Ba2ZrTiO6 (P4/mmm) by DFT-PBE (remark: doubtful: it includes the strain energy of another functional's geometry) -> energy of mixing from BaTiO3 and BaZrO3 in the Pm-3m structure 7.920 meV/atom